Calculated properties

compound  symmetry  theory  electron band mass [mₑ]
Li2ThPbSe4  P2/m  r2SCAN+SOC  0.85
RbMgAs  P4/nmm, #129  TASK  0.34
sodium tin trichloride (NaSnCl₃)  R3c, #161  GGA-PBEsol  0.93
Cs₂Rb₂BeAs₂  R-3m, #166  GGA-PBEsol  0.26